First-principles data

Na segregated at the Σ3 (111)[11̄0] symmetric tilt grain boundary in fcc Cu, one segregated atom for every 0.66 nm² of boundary
functional: DFT (PBEsol)
remark: the same calculation in r2SCAN missed its lab check
segregation energy from a substitutional site in bulk Cu (negative if bound) (most stable site): 0.00 eV